Calculated properties

Mg8Co3Cu5Sb8 (space group R3m, No. 160) by r²SCAN → ΔE_f -0.27 eV atom⁻¹
BeWO3 (space group P2_1/c, No. 14) by r²SCAN → ΔE_f -2.38 eV atom⁻¹
modderite (CoAs) by r²SCAN → ΔE_f -0.19 eV atom⁻¹; vs experiment: formation enthalpy = -40.6 kJ/mol, or -0.21 eV/atom (298.15 K)
CrZn3P4 (space group P2_1/c, No. 14) by r2SCAN+rVV10 → ΔE_f -0.21 eV atom⁻¹
Ag2GaAlO4 (space group C2/m, No. 12) by r²SCAN → ΔE_f -1.80 eV atom⁻¹
Ta3Te5 (space group C2/m, No. 12) by r2SCAN+rVV10 → ΔE_f -0.40 eV atom⁻¹
Ni3Ga2Sb4 (space group P-3m1, No. 164) by r2SCAN+rVV10 → ΔE_f -0.23 eV atom⁻¹
AgSbSe (space group Pbca) by r2SCAN+rVV10 → ΔE_f -0.10 eV atom⁻¹